Simulation summary

## Pt7AuSb16 in P-1
r2SCAN+rVV10 results
shear modulus: 63 GPa
Young's modulus: 159 GPa

## KNi2TiO3(AsO4) in R-3, no. 148
r2SCAN+U results
shear modulus: 42 GPa
Young's modulus: 109 GPa

## Ti4NbSbO13 in P2/m
r2SCAN+U results
shear modulus: 69 GPa
Young's modulus: 184 GPa

## MnUO4 in Imma
r2SCAN+U results
shear modulus: 54 GPa
Young's modulus: 135 GPa